Calculated properties

ErAs in Fm-3m; WC; DOS near E$_F$ (about ±0.2 eV): 8.028 states/eV per atom; Fermi velocity averaged over the Fermi surface: 0.402 10⁵ m/s; spin polarization P close to the Fermi level: -95.84 %; maximum spin magnetic moment on a single atom: 2.630 μB
BaPbZr$_2$O$_6$ (barium lead zirconium oxide) in P4/mmm; PBEsol; ΔE$_f$: -2.96 eV per atom